Calculated properties

With r²SCAN, we obtain for Nb7Ba8O24 in P-3m1 a D_calc of 6.42 g/cm3, an E_hull (compound itself excluded from the hull) of -1 meV atom⁻¹, a cohesive energy of 6.50 eV atom⁻¹ and a Fermi-level density of states of 0.12 per eV per atom.

Calculations on SnMn3 in Pm-3m with r²SCAN yield a D_calc of 6.94 g/cm3, an E_hull (compound itself excluded from the hull) of -18 meV atom⁻¹, a cohesive energy of 3.29 eV atom⁻¹ and a Fermi-level density of states of 0.51 per eV per atom.

With r2SCAN+rVV10, we obtain for Hf3Cu2Tl2Se8 in C2/m a D_calc of 7.86 g/cm3, an E_hull (compound itself excluded from the hull) of -1 meV atom⁻¹ and a cohesive energy of 4.75 eV atom⁻¹.

With r²SCAN, we obtain for UCo4B in P6/mmm a D_calc of 11.22 g/cm3, an E_hull (compound itself excluded from the hull) of 12 meV atom⁻¹, a cohesive energy of 5.29 eV atom⁻¹ and a Fermi-level density of states of 1.02 per eV per atom.

With r2SCAN+rVV10, we obtain for SnHgRb2Te4 in I-42m a D_calc of 5.77 g/cm3, an E_hull (compound itself excluded from the hull) of -28 meV atom⁻¹ and a cohesive energy of 2.67 eV atom⁻¹.

Calculations on Al3TcY2 in P6_3/mmc with r²SCAN yield a D_calc of 5.05 g/cm3, an E_hull (compound itself excluded from the hull) of -43 meV atom⁻¹, a cohesive energy of 4.77 eV atom⁻¹ and a Fermi-level density of states of 0.49 per eV per atom.

With r²SCAN, we obtain for SrHfB2O6 in R-3 a D_calc of 5.25 g/cm3, an E_hull (compound itself excluded from the hull) of -14 meV atom⁻¹ and a cohesive energy of 6.96 eV atom⁻¹.

Calculations on LiGeSbTe3 in Cm with r2SCAN+rVV10 yield a D_calc of 5.78 g/cm3, an E_hull (compound itself excluded from the hull) of 30 meV atom⁻¹ and a cohesive energy of 2.99 eV atom⁻¹.

Calculations on Cd2Ge2AsP3 in C2 with r2SCAN+rVV10 yield a D_calc of 4.89 g/cm3, an E_hull (compound itself excluded from the hull) of 3 meV atom⁻¹ and a cohesive energy of 3.21 eV atom⁻¹.

With r2SCAN+rVV10, we obtain for SnCsTeSe2 in P-1 a D_calc of 4.96 g/cm3, an E_hull (compound itself excluded from the hull) of 32 meV atom⁻¹ and a cohesive energy of 3.17 eV atom⁻¹.

With r2SCAN+rVV10, we obtain for Cd4CsAs3 in P4/mmm a D_calc of 6.14 g/cm3, an E_hull (compound itself excluded from the hull) of -12 meV atom⁻¹ and a cohesive energy of 2.27 eV atom⁻¹.

Calculations on Ta4Nb4Ru in I4/mmm with r2SCAN+rVV10 yield a D_calc of 12.81 g/cm3, an E_hull (compound itself excluded from the hull) of -5 meV atom⁻¹, a cohesive energy of 7.63 eV atom⁻¹ and a Fermi-level density of states of 0.99 per eV per atom.

With r²SCAN, we obtain for Ga2SrO4 in Pnma a D_calc of 6.28 g/cm3 and a cohesive energy of 5.05 eV atom⁻¹.

Calculations on Pt4Pd5 in I4/mmm with r²SCAN yield a D_calc of 15.91 g/cm3, an E_hull (compound itself excluded from the hull) of 52 meV atom⁻¹, a cohesive energy of 4.79 eV atom⁻¹ and a Fermi-level density of states of 1.41 per eV per atom.

With PBEsol, we obtain for Ru3YSi2 in P6/mmm a D_calc of 7.90 g/cm3, an E_hull (compound itself excluded from the hull) of 103 meV atom⁻¹ and a Fermi-level density of states of 0.94 per eV per atom.

With r²SCAN, we obtain for MnPd4 in I4/m a D_calc of 10.71 g/cm3, an E_hull (compound itself excluded from the hull) of 9 meV atom⁻¹, a cohesive energy of 4.22 eV atom⁻¹ and a Fermi-level density of states of 0.97 per eV per atom.

Calculations on Pr5Ge2Te2 in Cmce with r2SCAN+rVV10 yield a D_calc of 6.96 g/cm3, an E_hull (compound itself excluded from the hull) of 38 meV atom⁻¹ and a Fermi-level density of states of 0.71 per eV per atom.

Calculations on CoFe3B4 in Pm with r²SCAN yield a D_calc of 7.03 g/cm3, an E_hull (compound itself excluded from the hull) of 30 meV atom⁻¹, a cohesive energy of 5.66 eV atom⁻¹ and a Fermi-level density of states of 0.41 per eV per atom.

With r²SCAN, we obtain for AuPt7 in Fm-3m a D_calc of 20.86 g/cm3, an E_hull (compound itself excluded from the hull) of 33 meV atom⁻¹, a cohesive energy of 5.34 eV atom⁻¹ and a Fermi-level density of states of 1.45 per eV per atom.

Calculations on Zr2Ni2Si3 in Cmcm with r²SCAN yield a D_calc of 6.22 g/cm3, an E_hull (compound itself excluded from the hull) of 48 meV atom⁻¹, a cohesive energy of 5.79 eV atom⁻¹ and a Fermi-level density of states of 0.36 per eV per atom.

Calculations on InCdON in Pca2_1 with r²SCAN yield a D_calc of 6.70 g/cm3, an E_hull (compound itself excluded from the hull) of 145 meV atom⁻¹ and a cohesive energy of 3.42 eV atom⁻¹.

With r²SCAN, we obtain for PrIO5 in C2/c a D_calc of 5.53 g/cm3 and an E_hull (compound itself excluded from the hull) of 58 meV atom⁻¹.

Calculations on HgAg2GeSe2S2 in Pc with r²SCAN yield a D_calc of 5.97 g/cm3, an E_hull (compound itself excluded from the hull) of 5 meV atom⁻¹ and a cohesive energy of 2.91 eV atom⁻¹.

With r²SCAN, we obtain for Pd5Se in C2/m a D_calc of 10.98 g/cm3, an E_hull (compound itself excluded from the hull) of 48 meV atom⁻¹, a cohesive energy of 3.93 eV atom⁻¹ and a Fermi-level density of states of 0.81 per eV per atom.